Sc2HfIr2 (space group P-3m1), (11-20) surface, 8.9 Å film | PBEsol | density of states within about 0.2 eV of the Fermi level 0.839 states/eV per atom
RbPt2Se3 (space group R-3m), neutral Rb vacancy, 24-atom cell, from the pure elements | AM05 (remark: doubtful: it includes the strain energy of another functional's geometry) | formation energy 3.10 eV
tetragonal hafnium zirconium carbide HfZr₄C₄ (space group I4/m), neutral carbon vacancy, 36-atom supercell, elemental reference states | PBEsol | formation energy 1.94 eV
monoclinic Y₃GeTe₂ (space group C2/m), hafnium atom occupying an yttrium lattice site (site 2 of 2), on 1 of 18 sublattice sites | PBEsol | density of states within about 0.4 eV of the Fermi level 0.341 states/eV per atom
tetragonal Hf-Pt-Zn compound Hf₂Pt₉Zn (space group P4/mmm), titanium atom occupying a hafnium lattice site, on 1 of 8 sublattice sites | r2SCAN | substitution energy 0.86 eV
orthorhombic V-Cr-Mn compound V₃Cr₃Mn₂ (space group Pmmm), nickel atom occupying a chromium lattice site (next to 2 Cr and 6 V), on 1 of 12 sublattice sites | r2SCAN | density of states within about 0.4 eV of the Fermi level 0.628 states/eV per atom
monoclinic Hf₂TiS₂Se₄ (space group C2/m), two-dimensional (2D) nanosheet, 1L | r2SCAN+D3(BJ) | electron affinity 5.40 eV
tetragonal Zr-Nb-Pd compound Zr₂NbPd (space group P4/mmm), (110) surface plane, 9.5 Å thick | PBEsol | work function 4.05 eV
perovskite SrHfS₃, scandium atom occupying a strontium lattice site, on 1 of 8 sublattice sites | MACE-MPA-0 (machine-learned potential) | substitution energy 1.11 eV
monoclinic Ta₂W₂C₃Si (space group C2/m) | HSE12s | density of states within about 0.2 eV of the Fermi level 0.333 states/eV per atom
Sr2GaSiN (space group P21/m) | r2SCAN | mean distance from Si to its 2 nearest neighbours 2.413 Å
Y6Bi2Sb3Te (space group C2/m), neutral Y interstitial, 36-atom cell | HSE06 | density of states within about 0.4 eV of the Fermi level 0.331 states/eV per atom
NbRuNiAl (space group I-4m2), Ir substituting for Ru, 1 in 8 | HSE06 | density of states within about 0.4 eV of the Fermi level 0.365 states/eV per atom
Nb6SeS (space group Pm-3) | GFN1-xTB (tight binding) | density of states within about 0.4 eV of the Fermi level 2.530 states/eV per atom | energy of mixing from Nb3S and Nb3Se in the Pm-3n structure -4.557 meV/atom
triclinic BaCu₂Sb₂Se₆ (space group P1̄), neutral copper vacancy, 33-atom host supercell | r2SCAN | mean outward shift of the defect site's first shell of neighbours 0.639 Å | largest shift of a host atom 1.354 Å
Zn6Se5Te (space group P31m), (10-10) surface, 18.1 Å film | PBEsol | electron affinity 3.94 eV
trigonal Ru-Ir-Ni compound Ru₄IrNi₂ (space group P3m1), platinum atom occupying a ruthenium lattice site (site 5 of 8), with 12.5% platinum | HSEsol | density of states within about 0.4 eV of the Fermi level 0.702 states/eV per atom
monoclinic Hf₃VSe₆Te₂ (space group Pm) | r2SCAN+D3(BJ) | lattice constant a 6.359 Å | lattice constant b 7.455 Å | lattice constant c 6.472 Å | density 7.119 g/cm³ | mean distance to the nearest neighbour 2.635 Å | β of the conventional cell 90.10 °
orthorhombic HfZr₃N₄O₂ (space group Amm2) | PBEsol (remark: doubtful: it relaxed to a cell whose proportions differ from the given one's by over 8%) | mean electron effective mass 0.32 m_e
tetragonal W-Pd-Sn compound WPd₁₂Sn₃ (space group P4/mmm) | N12 | density of states within about 0.4 eV of the Fermi level 0.533 states/eV per atom
monoclinic lead mercury sulfide Pb₂HgS₃ (space group C2/m), (100) surface plane, 6.0 Å thick | HSE06 | ionization energy 4.86 eV
SrY2F8 (space group P4/mmm), O substituting for F, 1 in 24 | SevenNet-l3i5+D3(BJ) (machine-learned potential) | substitution energy 4.14 eV
NbNi2 (space group Cmcm), (100) surface, 7.8 Å film | HSE06 | computed band gap 0.00 eV
LiInSi₂O₆ clinopyroxene, (001) surface plane, 5.1 Å thick | vdW-DF | electron affinity 4.75 eV